The (211) surface of Ca3N2 (Ia-3) (ending in half a plane of Ca2N2 over CaN, from the bulk band edges) was studied in DFT-r2SCAN, where its electron affinity equals 1.62 eV.
The (01-1) face of C₃₀H₂₆Cu₃N₄O₁₀ (P-1, no. 2) (outermost layer H (out of CH), subsurface H (out of CH₂), a half-occupied layer of H, C, C (out of CH) and 2 H) was studied in r2SCAN+rVV10, where its tensile surface stress averaged over directions equals 0.1 N/m.